Simulation summary

r2SCAN predicts that Ni2Rh5 [I4/mmm, No. 139] has a lattice constant a of 2.661 Å and a lattice constant c of 25.56 Å. r2SCAN predicts that the (001) surface of Ca2SiO4 [C2/c] (11.9 Å film) has an ionization potential of 6.81 eV. r2SCAN predicts that CdPd3 [P6_3/mmc, No. 194] has an elastic constant C33 of 243.1 GPa, an elastic constant C44 of 31.48 GPa, a Poisson's ratio (Hill average) of 0.394, a longitudinal speed of sound in a polycrystal of 4.187 km/s, a transverse speed of sound in a polycrystal of 1.750 km/s and an elastic Debye temperature of 234.3 K. r2SCAN predicts that AsBi2Ni4P3Sb2 [P1, No. 1] has a density of states within about 0.4 eV of the Fermi level of 0.374 states/eV per atom and an energy of mixing from Ni2BiSbAs2 and Ni2BiSbP2 in the P21 structure of 7.756 meV/atom. r2SCAN gives Tl substituting for Ga (site 2 of 2) in Mn4Co8Ga3Al [R-3m] (1 in 9) a density of states within about 0.4 eV of the Fermi level of 0.814 states/eV per atom, a spin polarisation near the Fermi level of 0.88 %, a net spin moment of the cell of 54.26 μB and a largest spin moment on one atom of 3.091 μB. r²SCAN+rVV10 predicts that the neutral V(Si) defect (site 2 of 3) in AgAu3La2Si4 [P-4m2, No. 115] (30 atoms per supercell, pure elements as reference) has a formation energy of 0.12 eV. HSE06 gives a neutral Pt vacancy (site 1 of 3) in Pt5PdGe2Si [Cm] (27-atom cell) a density of states within about 0.4 eV of the Fermi level of 0.166 states/eV per atom. HSE06 predicts that the In(Pb) defect (site 1 of 2) in IrNaO6Pb2 [R3, No. 146] (1 of 6 replaced) has a density of states within about 0.4 eV of the Fermi level of 0.350 states/eV per atom. PBEsol gives V3Si4Ge2 [C2] a volume of 13.1 Å³ per atom. r²SCAN+D3(BJ) predicts that the neutral Se(Mo) defect (next to 6 S) in Mo3S5Se3Sn [P3m1, No. 156] (36-atom simulation cell) has a mean outward shift of the defect site's first shell of neighbours of 0.150 Å and a largest shift of a host atom of 0.198 Å. r²SCAN+SOC predicts that the In(Sn) defect (site 6 of 7) in GeSi6Sn7 [R3m, No. 160] (1 of 21 replaced) has a density of states within about 0.4 eV of the Fermi level of 0.116 states/eV per atom. r2SCAN gives Ca2Cl5Rb (100) [Immm, No. 71] (8.4 Å thick) an electron affinity of 1.68 eV. MS1 gives IrMg2Si2 (100) [P4/mbm, No. 127] (9.3 Å thick) a calculated band gap of 0.00 eV. r²SCAN+D4 predicts that the I(Te) defect in Cl2Hg3Te2 [I2_13, No. 199] (1 of 8 replaced) (remark: doubtful) has a substitution energy of 0.82 eV. r²SCAN+D3(BJ) predicts that Sr4SeSI4 [C2/m] (remark: doubtful) has a mean electron effective mass of 0.59 electron masses. PBEsol gives InLaSe3Zn [P2_1/m, No. 11] a calculated band gap of 0.83 eV.